Computed values

Within TASK on r2SCAN geometries, heavily doped GaAs (F-43m) with 3.12% substitution of Ga by Mn ([Mn] = 6.9×10²⁰ cm⁻³) (neutral dopant in a -43m configuration, repeated periodically, cell clamped at the dopant-free r2SCAN lattice, SO coupling ignored) (remark: the same calculation in HSE06 missed its lab check) is found to have a hole effective mass from the plasma frequency of 0.437 m0 and an unscreened Drude plasma energy of 1.47 eV.